First-principles data

Q: What does PET-MAD-S 1.6 (machine-learned potential) give for TaNbN2 in P-6?
A: The volume is 12 Å³ per atom.

Task: estimate the MACE-MPA-0 (machine-learned potential) result for orthorhombic LaScO3 in Pnma (+4.5% uniaxial strain along [100], other dimensions held) (remark: without LO-TO splitting).
Answer: top optical phonon 580 cm⁻¹

Task: estimate the DFT (LDA) result for B2NP in R3m (-1% biaxial strain in the (0001) plane).
Answer: volume 8 Å³ per atom

Q: What does DFT (LDA) give for Cu2InGaO4 in P-3m1 (+3.38% shear strain between [1-100] and [0001])?
A: The computed band gap is 0.5 eV.

Task: estimate the DFT-PBEsol result for GaIn6P7 in R3m.
Answer: volume 25 Å³ per atom

Task: estimate the HSE06@PBE result for KNaF2 in R-3m.
Answer: computed smallest direct gap 8.349 eV

Task: estimate the DFT-PBE result for ZrWTi2O8 in Pmmm (remark: doubtful).
Answer: density of states within about 0.4 eV of the Fermi level 0.474 states/eV per atom

Q: What does PW91 give for Pb6S5Se in C2/m?
A: The computed smallest direct gap is 0.246 eV.

Task: estimate the PET-OMat-S (machine-learned potential) result for Y2Al5GaN8 in P4/mmm (remark: without LO-TO splitting).
Answer: top optical phonon 798 cm⁻¹

Q: What does DFT-r2SCAN give for Pd2Ni2SiGe3 in Pm ((001) biaxial strain, ε_∥ = +3%, ε_⊥ = 0)?
A: The computed band gap is 0.0 eV.

Task: estimate the DFT-PBE result for α-moly disilicide ((110) biaxial strain, ε_∥ = +1.5%, ε_⊥ = 0).
Answer: mean distance to the nearest neighbour 2.625 Å, shortest distance from Mo to its first shell of neighbours 2.625 Å and longest distance from Mo to its first shell of neighbours 2.681 Å

Task: estimate the DFT (LDA) result for Mg2ScTaO6 in Pmm2 (remark: doubtful: it relaxed to a cell whose proportions differ from the given one's by over 8%).
Answer: volume 13 Å³ per atom

Q: What does DFT-PBE give for GaAl3N4 in P3m1 (remark: without LO-TO splitting)?
A: The top optical phonon is 794 cm⁻¹.

Task: estimate the PET-OMat-S (machine-learned potential) result for MnFe2Pd3Ni6 in Pmm2.
Answer: volume 12 Å³ per atom

Q: What does r²SCAN+rVV10 give for AlB2N3 in Cmcm?
A: The lattice constant a is 2.659 Å, the lattice constant b is 14.38 Å, the lattice constant c is 5.867 Å, the density is 2.684 g/cm³ and the mean distance to the nearest neighbour is 1.501 Å.

Q: What does DFT (LDA) give for Lu2AsBi in R-3m?
A: The computed band gap is 0.0 eV.